First-principles data

crystal, case, method, remark, electric quadrupole interaction constant C_Q(⁶⁷Zn) [MHz]
non-crystalline InGaZnO4, "Zn atom (bonded to 4 O at 1.87 to 2.11 Å), defect-free, quenched sample 8", HSE06 on r2SCAN geometries, "such values missed their lab check; a learned potential made the glass; the sign means little, as η is near 1", -25.7